According to r²SCAN, SrGa2(P2O7)2 (P-1) (at 600 K) has a 3rd-order/2nd-order force ratio in percent for thermal displacements with classical statistics of 18, a 100 × τ_4ph⁻¹/τ_total⁻¹ for heat-carrying modes of 20 and a coherences' conductivity κC as a percentage of total lattice thermal conductivity of 33.

At the r²SCAN+U level, KLiMn2Si4O12 (C2/m) (at 600 K) shows a 3rd-order/2nd-order force ratio in percent for thermal displacements with classical statistics of 20, a 100 × τ_4ph⁻¹/τ_total⁻¹ for heat-carrying modes of 31 and a coherences' conductivity κC as a percentage of total lattice thermal conductivity of 31.

According to r²SCAN, AgCuO₈Se₂ (P1̄, #2) (at 300 K) has a 3rd-order/2nd-order force ratio in percent for thermal displacements with classical statistics of 17, a 100 × τ_4ph⁻¹/τ_total⁻¹ for heat-carrying modes of 18 and a coherences' conductivity κC as a percentage of total lattice thermal conductivity of 12.

According to r²SCAN, RbCdPO4 (P21/m) (at 300 K) has a 3rd-order/2nd-order force ratio in percent for thermal displacements with classical statistics of 14, a 100 × τ_4ph⁻¹/τ_total⁻¹ for heat-carrying modes of 21 and a coherences' conductivity κC as a percentage of total lattice thermal conductivity of 20.

At the r²SCAN level, HfO₈Si₂Ti (I4̄m2, #119) (at 300 K) shows a 3rd-order/2nd-order force ratio in percent for thermal displacements with classical statistics of 12, a 100 × τ_4ph⁻¹/τ_total⁻¹ for heat-carrying modes of 4 and a coherences' conductivity κC as a percentage of total lattice thermal conductivity of 4.

According to r²SCAN, GaAl4P5 (Imm2) (at 600 K) has a 3rd-order/2nd-order force ratio in percent for thermal displacements with classical statistics of 22, a 100 × τ_4ph⁻¹/τ_total⁻¹ for heat-carrying modes of 11 and a coherences' conductivity κC as a percentage of total lattice thermal conductivity of 2.

According to r²SCAN, CaBiRuO₆ (calcium bismuth ruthenium oxide) (P3̄1c, #163) (at 600 K) has a 3rd-order/2nd-order force ratio in percent for thermal displacements with classical statistics of 21, a 100 × τ_4ph⁻¹/τ_total⁻¹ for heat-carrying modes of 8 and a coherences' conductivity κC as a percentage of total lattice thermal conductivity of 13.

At the r²SCAN level, Ag₂BeS₄Si (I4̄, #82) (at 300 K) shows a 3rd-order/2nd-order force ratio in percent for thermal displacements with classical statistics of 19, a 100 × τ_4ph⁻¹/τ_total⁻¹ for heat-carrying modes of 30 and a coherences' conductivity κC as a percentage of total lattice thermal conductivity of 14.

According to r²SCAN, Cd₂Na₃O₆Sb (C2/m, #12) (at 300 K) has a 3rd-order/2nd-order force ratio in percent for thermal displacements with classical statistics of 18, a 100 × τ_4ph⁻¹/τ_total⁻¹ for heat-carrying modes of 14 and a coherences' conductivity κC as a percentage of total lattice thermal conductivity of 7.

At the r²SCAN+rVV10 level, Rb₂S₂ (rubidium sulfide) (P6̄2m, #189) (at 300 K) shows a 3rd-order/2nd-order force ratio in percent for thermal displacements with classical statistics of 29, a 100 × τ_4ph⁻¹/τ_total⁻¹ for heat-carrying modes of 14 and a coherences' conductivity κC as a percentage of total lattice thermal conductivity of 14.

According to r²SCAN, BaPt₂P₃ (barium platinum phosphide) (P2₁/c, #14) (at 300 K) has a 3rd-order/2nd-order force ratio in percent for thermal displacements with classical statistics of 16, a 100 × τ_4ph⁻¹/τ_total⁻¹ for heat-carrying modes of 9 and a coherences' conductivity κC as a percentage of total lattice thermal conductivity of 6.

According to r²SCAN+rVV10, NaAg₃HfSe₄ (sodium silver hafnium selenide) (P4̄3m, #215) (at 300 K) has a 3rd-order/2nd-order force ratio in percent for thermal displacements with classical statistics of 22, a 100 × τ_4ph⁻¹/τ_total⁻¹ for heat-carrying modes of 42 and a coherences' conductivity κC as a percentage of total lattice thermal conductivity of 18.

At the r²SCAN level, MoO3 (Pna21) (at 300 K) shows a 3rd-order/2nd-order force ratio in percent for thermal displacements with classical statistics of 13, a 100 × τ_4ph⁻¹/τ_total⁻¹ for heat-carrying modes of 12 and a coherences' conductivity κC as a percentage of total lattice thermal conductivity of 11.

According to r²SCAN+rVV10, AgIn₃Sb₂Te₂ (P4̄m2, #115) (at 600 K) has a 3rd-order/2nd-order force ratio in percent for thermal displacements with classical statistics of 30, a 100 × τ_4ph⁻¹/τ_total⁻¹ for heat-carrying modes of 44 and a coherences' conductivity κC as a percentage of total lattice thermal conductivity of 11.

According to r²SCAN, HfSnO₄ (hafnium tin oxide) (I4₁md, #109) (at 600 K) has a 3rd-order/2nd-order force ratio in percent for thermal displacements with classical statistics of 19, a 100 × τ_4ph⁻¹/τ_total⁻¹ for heat-carrying modes of 8 and a coherences' conductivity κC as a percentage of total lattice thermal conductivity of 7.

At the r²SCAN+U level, PdVF₆ (palladium vanadium fluoride) (P1̄, #2) (at 300 K) shows a 3rd-order/2nd-order force ratio in percent for thermal displacements with classical statistics of 21, a 100 × τ_4ph⁻¹/τ_total⁻¹ for heat-carrying modes of 12 and a coherences' conductivity κC as a percentage of total lattice thermal conductivity of 5.

According to r²SCAN+U, Cs₃MnO₃ (cesium manganese oxide) (P1̄, #2) (at 300 K) has a 3rd-order/2nd-order force ratio in percent for thermal displacements with classical statistics of 23, a 100 × τ_4ph⁻¹/τ_total⁻¹ for heat-carrying modes of 14 and a coherences' conductivity κC as a percentage of total lattice thermal conductivity of 22.

According to r²SCAN, CaO₃Te (P2₁, #4) (at 300 K) has a 3rd-order/2nd-order force ratio in percent for thermal displacements with classical statistics of 17, a 100 × τ_4ph⁻¹/τ_total⁻¹ for heat-carrying modes of 15 and a coherences' conductivity κC as a percentage of total lattice thermal conductivity of 39.

According to r²SCAN, YScSe₃ (yttrium scandium selenide) (Pnma, #62) (at 300 K) has a 3rd-order/2nd-order force ratio in percent for thermal displacements with classical statistics of 18, a 100 × τ_4ph⁻¹/τ_total⁻¹ for heat-carrying modes of 17 and a coherences' conductivity κC as a percentage of total lattice thermal conductivity of 17.

According to r²SCAN, Ca2ZnO3 (Cmc21) (at 600 K) has a 3rd-order/2nd-order force ratio in percent for thermal displacements with classical statistics of 29, a 100 × τ_4ph⁻¹/τ_total⁻¹ for heat-carrying modes of 10 and a coherences' conductivity κC as a percentage of total lattice thermal conductivity of 10.

According to r²SCAN+U, Sr₃CoRuO₆ (strontium cobalt ruthenium oxide) (C2/c, #15) (at 300 K) has a 3rd-order/2nd-order force ratio in percent for thermal displacements with classical statistics of 16, a 100 × τ_4ph⁻¹/τ_total⁻¹ for heat-carrying modes of 11 and a coherences' conductivity κC as a percentage of total lattice thermal conductivity of 15.

According to r²SCAN+U, Ca2CrSbO6 (P21/m) (at 600 K) has a 3rd-order/2nd-order force ratio in percent for thermal displacements with classical statistics of 21, a 100 × τ_4ph⁻¹/τ_total⁻¹ for heat-carrying modes of 14 and a coherences' conductivity κC as a percentage of total lattice thermal conductivity of 21.

According to r²SCAN, monoclinic Lu2O3 (C2/m) (at 300 K) has a 3rd-order/2nd-order force ratio in percent for thermal displacements with classical statistics of 15, a 100 × τ_4ph⁻¹/τ_total⁻¹ for heat-carrying modes of 11 and a coherences' conductivity κC as a percentage of total lattice thermal conductivity of 9.

According to r²SCAN+rVV10, Cd₄SeTe₃ (P4̄3m, #215) (at 300 K) has a 3rd-order/2nd-order force ratio in percent for thermal displacements with classical statistics of 24, a 100 × τ_4ph⁻¹/τ_total⁻¹ for heat-carrying modes of 30 and a coherences' conductivity κC as a percentage of total lattice thermal conductivity of 4.